| formula | space group | theory | result | measured |
|---|---|---|---|---|
| MgMo2N4 | P6_3/mmc | r2SCAN | volume 10 Å³/atom | - |
| zabuyelite (Li2CO3) | C2/c | HSE06 | formation energy -2.0 eV/atom | formation enthalpy = -289.7 kcal/mol (298 K) |